Computed values

- LiCu₂CrO₃ (space group P4₂/mnm): PBE+U ΔH_f -1.31 eV atom⁻¹
- Ba₂CuWSe₆ (space group I4/m): PET-OMat-S (machine-learned potential) ΔH_f -0.85 eV atom⁻¹
- Ru₃Al₂ (space group P6̄m2): DFT-PBEsol ΔH_f -0.03 eV atom⁻¹
- Pb₂ZrTiO₆ (space group P4mm): DFT-PBEsol ΔH_f -2.48 eV atom⁻¹
- ScAlN₂ (space group Pmmn): DFT-PBE ΔH_f -1.48 eV atom⁻¹
- KScHf₂O₆ (space group I4̄2m): DFT-PBEsol ΔH_f -3.15 eV atom⁻¹
- NaS₂ (space group P6₃/mmc): PET-OMAD-S (machine-learned potential) (remark: doubtful: it includes the strain energy of another functional's geometry) ΔH_f 0.15 eV atom⁻¹ [expt.: Na2S4 (I-42d): formation enthalpy -99 kcal/mol]
- Al₄SeS₃ (space group P3m1): DFT-PBEsol (remark: doubtful: it includes the strain energy of another functional's geometry) ΔH_f -0.85 eV atom⁻¹
- Sr₃Ca₃Au₂Hg₂ (space group Amm2): PET-OMAD-S (machine-learned potential) ΔH_f -0.56 eV atom⁻¹
- BScN₂ (space group P4̄m2): DFT-PBE ΔH_f -0.92 eV atom⁻¹
- PtCoNiSi₆ (space group Imm2): revPBE (remark: doubtful: it includes the strain energy of another functional's geometry) ΔH_f -0.36 eV atom⁻¹
- ScNbSi₂ (space group Pmc2₁): revPBE (remark: doubtful: it includes the strain energy of another functional's geometry) ΔH_f -0.72 eV atom⁻¹
- TaWSi2 (space group P4/mmm): MACE-MPA-0 (machine-learned potential) ΔH_f 0.28 eV atom⁻¹
- Ga₃AlN₂P₂ (space group Cmm2): PET-MAD-S 1.6 (machine-learned potential) ΔH_f -0.48 eV atom⁻¹
- AlTaO₄ (space group I4̄m2): DFT-PBE ΔH_f -2.83 eV atom⁻¹
- PtAg (space group Pm): DFT-r2SCAN (remark: doubtful: it includes the strain energy of another functional's geometry) ΔH_f -0.02 eV atom⁻¹
- Ag₃Cu₉Sn₄ (space group Pm): DFT-PBE ΔH_f 0.04 eV atom⁻¹
- Ti₂SiGe (space group Pmmm): DFT-PBEsol ΔH_f -0.57 eV atom⁻¹
- As₄S₃Te₃ (space group C2/m): PBE+D3(BJ) ΔH_f -0.05 eV atom⁻¹
- GeSi₂C₃ (space group P3m1): PET-OMAD-S+D3(BJ) (machine-learned potential) ΔH_f -0.08 eV atom⁻¹
- Cd2ZnSTe2 (space group P3m1): DFT-PBE ΔH_f -0.42 eV atom⁻¹
- hexagonal TaSi₂: DFT-r2SCAN ΔH_f -0.46 eV atom⁻¹ [expt.: formation enthalpy -27.9 kcal/mol, or -0.403 eV/atom (298 K)]
- W₃NbS₄Te₄ (space group Pm): MACE-MPA-0 (machine-learned potential) (remark: doubtful: it includes the strain energy of another functional's geometry) ΔH_f -0.44 eV atom⁻¹
- ZrTa (space group R-3m): r²SCAN+rVV10 (remark: doubtful: it includes the strain energy of another functional's geometry) ΔH_f 0.26 eV atom⁻¹
- RuIrPtNi (space group Pmmm): vdW-DF-cx ΔH_f 0.10 eV atom⁻¹
- HgZn₇S₆Te₂ (space group P3m1): optB88-vdW ΔH_f -0.70 eV atom⁻¹
- SnMoSe₄ (space group P2/m): MACE-MPA-0 (machine-learned potential) (remark: doubtful: it includes the strain energy of another functional's geometry) ΔH_f -0.30 eV atom⁻¹
- HfGa (space group P-6m2): MACE-MPA-0 (machine-learned potential) ΔH_f -0.26 eV atom⁻¹
- In₃V₅O₁₄ (space group P31m): PBE+U ΔH_f -2.08 eV atom⁻¹
- RuCoAl₂ (space group Fm3̄m): SevenNet-l3i5 (machine-learned potential) ΔH_f -0.69 eV atom⁻¹
- In₅PSb₄ (space group R3m): rSCAN (remark: doubtful: it includes the strain energy of another functional's geometry) ΔH_f -0.22 eV atom⁻¹
- SnHf2SiO8 (space group Imm2): DFT-PBE (remark: doubtful: it includes the strain energy of another functional's geometry) ΔH_f -2.64 eV atom⁻¹